Compound  Space group  Method  Calculated band gap with spin-orbit coupling [eV]
InTiHf2N  P4/mmm  r2SCAN  0.00